{"compound": "Ge", "system": "iron substitutional, spin magnetic moments of 5 and 4 μB in charge states -1 and -2, respectively", "method": "r²SCAN", "remark": "one charge would lose its carrier to a band; such values missed their lab check", "E(q = -1, R_eq of q = -2) − E(q = -1, R_eq of q = -1) [eV]": 0.05, "Huang-Rhys parameter for charge state -1, from the relaxed geometry of charge state -2": 2.7, "effective harmonic phonon energy of the q = -1 potential energy curve in the -1/-2 configuration coordinate diagram [meV]": 19, "E(q = -2, R_eq of q = -1) − E(q = -2, R_eq of q = -2) [eV]": 0.05, "Huang-Rhys parameter for charge state -2, from the relaxed geometry of charge state -1": 2.6, "effective harmonic phonon energy of the q = -2 potential energy curve in the -1/-2 configuration coordinate diagram [meV]": 19}
{"compound": "low-density amorphous InGaZnO₄ (5.24 g/cm³)", "system": "In atom (bonded to 6 O; 3.25 Å from the defect) at interstitial H (charge -1; as a hydroxyl; nearest metals Zn at 2.3 Å, Zn at 2.6 Å, In at 2.9 Å, In at 3.0 Å and In at 3.3 Å)", "method": "r²SCAN", "remark": "such values missed their lab check, which had only other elements; a learned potential made the glass; metals trap two of the electrons, and in HSE06 such forms are almost never as stable as charge +1", "¹¹⁵In C_Q [MHz]": 217, "quadrupolar asymmetry": 0.65}
{"compound": "clean Si(100)-p(2×2) buckled-dimer surface after addition of 3.4 HCl per nm²", "system": "recoil ejection of Cl from the surface, outward normal impulse on an outermost chlorine atom bound to 1 surface silicon atom, recoil energy 5.032 eV, one trajectory in a 1.18 nm² simulation cell at 0 K", "method": "r²SCAN molecular dynamics", "ΔE_pot at 10.18 fs [eV]": 0.92, "ΔE_pot at 22.54 fs [eV]": 2.10, "ΔE_pot at 37.94 fs [eV]": 3.12, "ΔE_pot at 55.54 fs [eV]": 3.81, "ΔE_pot at 79.74 fs [eV]": 4.12, "ΔE_pot at 108.34 fs [eV]": 4.20}
{"compound": "near-interface oxygen vacancy in a-HfO₂/a-In₃GaZn₂O₈", "system": "0.0 Å into the amorphous HfO2 from interface 2, total charge +1, reaction: H in the O vacancy → the vacancy + H on a nearby anion", "method": "r²SCAN + transition-state theory with a kT/h prefactor", "remark": "one path at one site in one model; the reactants have a lower arrangement; not checked against measurements", "log₁₀ of the forward reaction rate (s⁻¹) including zero-point energy at 125 °C": -3.1, "log₁₀ of the forward reaction rate (s⁻¹) including zero-point energy at 400 °C": 3.7}
{"compound": "α-quartz SiO2", "space_group": "P3221", "system": "F on O's site next to interstitial H, charge 0, C1 symmetry", "method": "PBEsol at r²SCAN's lattice", "H–Si bond length at the defect [Å]": 1.458, "F–Si bond length at the defect [Å]": 1.590}
{"compound": "amorphous oxide with a metal composition of In:Ga:Zn = 1:2:1", "system": "Zn atom (neighbours O at 1.91, 1.97, 2.05 and 2.12 Å; nearest metal In at 3.04 Å; 2.04 Å from the defect) at an O vacancy (charge +1; the missing O was bonded to 2 Ga and 1 Zn; nearest metals Ga at 1.7 Å, Zn at 2.0 Å, Ga at 2.6 Å, Zn at 3.4 Å and Ga at 3.5 Å)", "method": "LAK on r²SCAN geometries", "remark": "not checked against measurements; a learned potential made the glass; the isotropic part lacks core polarization; this form is never the stable one in HSE06", "isotropic ⁶⁷Zn hyperfine coupling constant [MHz]": 0.3, "⁶⁷Zn hyperfine principal value (smallest in magnitude) [MHz]": 0.0, "zinc-67 principal hyperfine parameter A of intermediate magnitude [MHz]": -4.2, "principal ⁶⁷Zn hyperfine coupling constant of largest magnitude [MHz]": 5.0}
{"compound": "SiF₃N(CH₃)₂* → N(CH₃)₂* + SiF₃* on Si-terminated IrSi(011) (b < a < c)", "method": "r²SCAN+rVV10//rev-vdW-DF2", "remark": "the same calculation in rev-vdW-DF2 missed its lab check", "activation barrier relative to the adsorbed reactant [eV]": 0.18, "E_TS relative to the gas-phase reactant [eV]": -1.09}
{"compound": "bare (0001) face of ruthenium", "system": "ethanol adsorbed, lateral cell area: 1.01 nm²", "method": "transition-state theory on rev-vdW-DF2//r²SCAN+rVV10", "remark": "this method missed its lab check on desorption", "molecular desorption activation energy from the local Arrhenius slope at 250 °C [eV]": 0.74, "log10 of the rate constant for non-dissociative desorption in s⁻¹ at 150 °C": 7.6, "log10 of the rate constant for non-dissociative desorption in s⁻¹ at 250 °C": 9.3, "log10 of the rate constant for non-dissociative desorption in s⁻¹ at 350 °C": 10.5, "log10 of the rate constant for non-dissociative desorption in s⁻¹ at 450 °C": 11.2}
{"compound": "MoP", "space_group": "P-6m2", "system": "free-standing 3.98 nm thick (0001) film, 25 atomic layers, both faces Mo-terminated", "method": "r²SCAN", "remark": "not checked against measurements", "excess energy with respect to bulk at 0 K with metallic molybdenum as the reference for surplus atoms [eV/atom]": 0.151, "nominal-area surface energy γ (0 K, excess atoms at the chemical potential of bulk Mo metal) [J m⁻²]": 3.32}
{"compound": "wurtzite AlN alloyed with Lu at 8.33% of the cation sites", "system": "(0001) thin film under -2% biaxial strain, one quasirandom Al₄₄Lu₄N₄₈ supercell, monodomain state", "method": "GGA-PBEsol", "remark": "not checked against measurements", "elastic stiffness constant C11 [GPa]": 370, "elastic stiffness constant C12 [GPa]": 161, "elastic stiffness constant C13 [GPa]": 121, "elastic stiffness constant C33 [GPa]": 354, "elastic stiffness constant C44 [GPa]": 92}
{"compound": "gas-phase reaction GaH2(NEt2) → GaH(NEt2) + H", "method": "PBE0-D3(BJ)", "length of the Ga-H bond to the dissociating ligand before dissociation [Å]": 1.547, "total Wiberg-Mayer bond order to the dissociating ligand": 0.94, "inverse compliance constant of the breaking bond [N/m]": 232, "q_Bader(leaving ligand) in the reactant [e]": -0.39, "electronic dissociation energy to frozen fragments [kJ/mol]": 346}
{"compound": "the reaction Co(CH3CH(CH3)NC(CH2)NCH(CH3)CH3)* → Co* + CH3CH(CH3)NC(CH2)NCH(CH3)CH3* on Si-terminated CoSi2(111)", "method": "r²SCAN+rVV10//rev-vdW-DF2", "remark": "the same calculation in rev-vdW-DF2 missed its lab check; the saddle has no imaginary mode on a rigid slab; DFT didn't follow the whole path; the saddle is mainly another motion than the bond's breaking", "activation barrier relative to the adsorbed reactant [eV]": 1.47}
{"compound": "N atom adsorbed on Ir(211) at a F precoverage of 11.0 nm⁻²", "system": "simulation cell of 1.09 nm² in the surface plane", "method": "RPBE//rev-vdW-DF2", "remark": "the same calculation in rev-vdW-DF2 missed its lab check on clean surfaces; the layer rearranges into a higher form than its reference, and a lower one may exist", "formation energy (reference species: NH₃(g), H₂(g)) [eV]": 2.12, "adsorption energy difference from the bare surface (positive if weaker) [eV]": 1.65}
{"compound": "BBr₃ as a crystalline solid", "system": "molecular solid crystallizing in P63/m, primitive cell containing 2 formula units", "method": "rev-vdW-DF2", "remark": "this method missed its lab check on differences between like compounds; melting and decomposition are ignored; the crystal's vibrations may need more k-points; this functional's sublimation energies depend on the pseudopotentials", "log10 vapour pressure (Pa) at -100 °C": -1.5, "log10 vapour pressure (Pa) at -50 °C": 1.8, "log10 vapour pressure (Pa) at 0 °C": 3.8, "log10 vapour pressure (Pa) at 25 °C": 4.6, "temperature for a sublimation pressure of 1 Torr [K]": 230}
{"compound": "LaNi2Sn2", "space_group": "P4/nmm", "system": "r2SCAN structure", "method": "r²SCAN with spin–orbit coupling", "ρ₀λ product along a (constant mean free path approximation) [×10⁻¹⁶ Ω m²]": 11.7, "ρλ along the c axis at constant λ [×10⁻¹⁶ Ω m²]": 18.3, "ρ·λ (constant-MFP model, with ρ taken as 3/Tr σ) [×10⁻¹⁶ Ω m²]": 13.3}
{"compound": "the gas-phase dissociative ionization e⁻ + ScCl2(SH) → ScCl(SH) + Cl⁺ + 2 e⁻", "method": "r²SCAN-D4//ωB97X-D3(BJ)", "remark": "not checked against measurements", "E_th (thermochemical, 0 K) [eV]": 18.31}
{"compound": "Au grown pseudomorphically on Os(0001)", "method": "rev-vdW-DF2", "remark": "the same calculation in r2SCAN+rVV10 missed its lab check on wetting", "ΔE per atom for adding monolayer 1 from unstrained bulk metal (< 0 for wetting) [eV]": -0.43, "energy per atom to add ML 2, referenced to strain-free bulk metal [eV]": -0.01, "energy per atom to add ML 3, referenced to strain-free bulk metal [eV]": 0.06, "Δγ for the first monolayer, bulk-metal reference [J m⁻²]": -1.07, "−E_ads per atom for the first monolayer, relative to free atoms (positive = bound) [eV]": 3.80, "burial energy per atom of the first monolayer, below the substrate's top layer [eV]": 1.75}
{"compound": "adsorbate-free W (110) facet", "system": "surface W atom (bonded to 10 W, and to 2 F of the adsorbate; 0.1 Å above the adsorbate-free surface's top heavy atom) beside reacted NF3 (split into N (on W) and 3 × F (on W)), adsorbate coverage of 0.88 per nm²", "method": "r²SCAN ΔSCF on r²SCAN+rVV10 geometries", "remark": "its lab check passed, but had no case like this; other products may be lower", "W 4f7/2 binding energy (referenced to the Fermi level, calibrated to one measured line) [eV]": 31.63, "W 4f7/2 binding energy shift relative to the substrate peak [eV]": 0.23, "W 4f7/2 CLS in the initial-state approximation, relative to the substrate peak [eV]": 0.44, "final-state relaxation term in BE(W 4f7/2) − BE(substrate W 4f7/2) [eV]": -0.21}
{"compound": "InGaZnO4 (R3m) with Ta on 6.25% of the Ga sites (7.7×10²⁰ cm⁻³)", "system": "crystal with Ga and Zn in separate layers, periodic array of neutral dopants, at the undoped r2SCAN lattice, no spin-orbit coupling", "method": "r²SCAN", "remark": "the same calculation in HSE06 missed its lab check", "calculated carrier-induced bandgap shift at matched electron density (undoped host, uniform neutralising background) [eV]": 0.000, "increase in the absorption threshold energy on adding the same number of electrons to the undoped host in jellium [eV]": 1.447, "electron optical mass in the jellium-doped pure host at equal carrier density [mₑ]": 0.497, "unscreened plasma energy ħω_p of the undoped host at the same electron density in jellium [eV]": 2.06}
{"compound": "gas-phase reaction [ZnH(OEt)]2 → 2 ZnH(OEt)", "method": "PBE0-D3(BJ)", "remark": "not checked against measurements", "enthalpy of dissociation at 298 K [kJ/mol]": 159.9, "reaction entropy at a temperature of 298 K and a pressure of 1 bar [J/(mol K)]": 184}
{"compound": "β-Si3N4", "space_group": "P63/m", "system": "Se on N's site, in its lowest form at each charge", "method": "r²SCAN", "remark": "not checked against measurements", "lowest eigenvalue of the elastic dipole tensor in charge state +1, with the Fermi level at the VBM (positive for lattice expansion) [eV]": 9.0, "intermediate principal value of the elastic dipole tensor (positive = expansive) for charge state +1, Fermi level at the VBM [eV]": 20.4, "largest elastic dipole eigenvalue at charge +1, Fermi energy at the valence-band maximum (positive if the lattice expands) [eV]": 26.6}
{"compound": "amorphous HfO2 with 6.7 OH per nm²", "system": "reaction C3H9OSi* + H* → C3H10OSi at a full inhibitor layer of chlorotrimethylsilane (bound by SiMe3Cl + H* → SiC3H9* + HCl; 2.5 per nm²), 1.19 nm² cell", "method": "transition-state theory on r²SCAN+rVV10", "remark": "this method missed its lab check on layers' densities and losses; one patch of a glass that a learned potential made", "log10 of the net turnover frequency in s⁻¹ at 150 °C, neglecting competing reactions": -7.8, "log10 of the net turnover frequency in s⁻¹ at 250 °C, neglecting competing reactions": -2.8, "log10 of the net turnover frequency in s⁻¹ at 350 °C, neglecting competing reactions": 0.5, "log10 of the net turnover frequency in s⁻¹ at 450 °C, neglecting competing reactions": 2.9}
{"compound": "substitutional N on the O site in amorphous In-Zn-O (In:Zn = 2:1)", "system": "O site with d(O–Zn) = 1.98 Å and d(O–In) = 2.12, 2.12, 2.59 Å in the defect-free cell, ε_F at CBM, μ = ½E(N₂) and ½E(O₂)", "method": "r²SCAN", "remark": "a learned potential made the glass; not checked against measurements, and a related check on crystals missed; a single hole may be bound too weakly; one site in one model", "energy of formation for charge state 0 [eV]": 4.73}
{"compound": "t-ZrO₂ (100) slab in vacuum (P42/nmc, 7 cation layers)", "system": "3.6 x 3.6 x 5.2 Å reference cell for hkl, uncovered surfaces", "method": "r²SCAN+rVV10", "remark": "not checked against measurements", "cation sublattice layer spacing L1–L2 (L1 at the surface, both faces averaged) [Å]": 1.270, "cation sublattice layer spacing L2–L3 (L1 at the surface, both faces averaged) [Å]": 2.210, "cation sublattice layer spacing L3–L4 (L1 at the surface, both faces averaged) [Å]": 1.699}